compound & system & method & remark & energy of the segregated solute minus that of the solute on a substitutional site in bulk NiSi2 [eV] \\
\hline
silicon substituted for nickel at the Σ11 (113)[1-10] symmetrical tilt grain boundary in fluorite-structured NiSi2 & substituting on the most open Ni site, one antisite atom per 0.72 nm² & r²SCAN & not checked against measurements & -0.32 \\